Computed values

crystal, space group, functional, volume [Å³/atom]
Co5Ga3, "Cmmm, #65", r2SCAN, 11.6